r2SCAN on r2SCAN+rVV10 geometries gives an O atom (in C6H14O3V; bonded to C and V; accepting an H bond from O; one of 2 alike) of the adsorbed product of the step O-H* + VO(OiPr)3 → O-VO(OiPr)2* + iPrOH on hydroxylated alpha-phase Al$_{2}$O$_{3}$ (0001) with 15.3 × 10¹⁴ bridging OH groups per cm² (adsorption density 0.73 nm⁻²) (remark: the product may have lower forms) a ground-state q$_{Bader}$(O) of -1.09 e, a net Bader charge of the core-ionized oxygen atom, core-hole charge included of -0.68 e and a core-hole-induced increase in the adsorbate's Bader electron count (overestimates CT) of 0.22.
r2SCAN on r2SCAN+rVV10 geometries gives a surface O atom (bonded to H and Si, and to Mn of the adsorbate; donating an H bond to O; 0.3 Å below the adsorbate-free surface's top heavy atom) beside the adsorbed product of the step O-H* + Mn(MeCp)(CO)3 → O-Mn(CO)3* + MeCpH on α-cristobalite SiO2(101) with 4.9 single silanols per nm² (coverage 0.61 per nm²) (remark: the product may have lower forms) a ground-state q$_{Bader}$(O) of -1.47 e and a net Bader charge of the core-ionized oxygen atom, core-hole charge included of -0.95 e.
r2SCAN on r2SCAN+rVV10 geometries predicts that a surface O atom (bonded to 5 La; 3.3 Å below the adsorbate-free surface's top heavy atom) beside the adsorbed product of the step O-H* + AlMe3 → O-AlMe2* + CH4 on hydroxylated h-La$_{2}$O$_{3}$(0001) with 10.0 OH nm⁻² (adsorption density 0.83 nm⁻²) (remark: one of several forms of this termination; the surface is metastable, as it has a lower form; the product may have lower forms; a little less sure, as it converged slowly) has a net Bader charge of the core-ionized oxygen atom, core-hole charge included of -0.85 e.
r2SCAN on r2SCAN+rVV10 geometries predicts that an O atom (bonded to O, and to O of the surface) of intact adsorbed O3 on bare monoclinic-phase HfO$_{2}$ (001) substrate (adsorption density 0.95 nm⁻²) (remark: the surface is metastable, as it has a lower form; at best metastable, as a reacted form is lower; a bond of the surface opens; less sure, as electrons probably drifted into a level that the hole pulls down) has a net Bader charge of the core-ionized oxygen atom, core-hole charge included of 0.04 e and a core-hole-induced increase in the adsorbate's Bader electron count (overestimates CT) of 0.59.
r2SCAN on r2SCAN+rVV10 geometries predicts that a surface O atom (bonded to 3 Zr, and to S of the adsorbate; 0.2 Å below the adsorbate-free surface's top heavy atom) beside reacted SF4 (split into F3S (on O and Zr) and F (on Zr)) on bare monoclinic-phase ZrO$_{2}$ ($\bar{1}$11) substrate (adsorption density 0.75 nm⁻²) (remark: other products may be lower) has a ground-state q$_{Bader}$(O) of -1.36 e and a net Bader charge of the core-ionized oxygen atom, core-hole charge included of -0.81 e.